Simulation summary

[r2SCAN+D3(BJ)] tetragonal CsRbK₂OI₂ (space group No. 107) (remark: without LO-TO splitting): top optical phonon = 271 cm-1
[DFT-PBEsol] cubic YScCuIn (space group No. 216) (remark: without LO-TO splitting): top optical phonon = 183 cm-1